{"compound": "FeHfB4", "space_group": "Cmmm", "system": "(110) surface, film thickness 11.1 Å", "method": "MACE-MPA-0 (machine-learned potential)", "γ_surf [J/m2]": 2.9}
{"compound": "AgSr4", "space_group": "I4/m", "system": "(101) surface, film thickness 11.2 Å", "method": "PET-OMat-S (machine-learned potential)", "γ_surf [J/m2]": 0.4}
{"compound": "GaNiV", "space_group": "I4mm", "system": "(110) surface, film thickness 11.3 Å", "method": "r²SCAN", "γ_surf [J/m2]": 2.0}
{"compound": "CsCl-type CdAg", "system": "(110) surface, film thickness 7.0 Å", "method": "r²SCAN", "γ_surf [J/m2]": 0.8}
{"compound": "GaMoTa2", "space_group": "P4/mmm", "system": "(110) surface, film thickness 4.7 Å", "method": "r2SCAN+SOC", "γ_surf [J/m2]": 2.1}
{"compound": "ZnY6Se5", "space_group": "C2/m", "system": "(010) surface, film thickness 6.1 Å", "method": "HSE06", "remark": "doubtful: it includes the strain energy of another functional's geometry", "γ_surf [J/m2]": 0.9}
{"compound": "Ga5Ti2", "space_group": "P4/mbm", "system": "(100) surface, film thickness 18.1 Å", "method": "HSE06", "remark": "doubtful: it includes the strain energy of another functional's geometry", "γ_surf [J/m2]": 1.7}
{"compound": "WScO4", "space_group": "Cmmm", "system": "(010) surface, film thickness 13.9 Å", "method": "MS-PBEl", "remark": "doubtful: it includes the strain energy of another functional's geometry", "γ_surf [J/m2]": 0.6}